compound & case & theory & remark & coverage-induced change in adsorption energy from the clean surface (positive if weaker) [eV] \\
\hline
CH2OH(ads) on Rh(111) with an initial acetylacetonate coverage of 1.3 per nm² & 1.57 nm² cell, acac: acetylacetonate & optB88-vdW//rev-vdW-DF2 & the same calculation in rev-vdW-DF2 missed its lab check on clean surfaces; the clean surface's cell may differ in width & -0.06 \\
atomic N adsorbed on Ru(0001) precovered with 0.6 cymene per nm² & 1.59 nm² cell, cymene: p-cymene & optB88-vdW//rev-vdW-DF2 & the same calculation in rev-vdW-DF2 missed its lab check on clean surfaces; the clean surface's cell may differ in width & -0.06 \\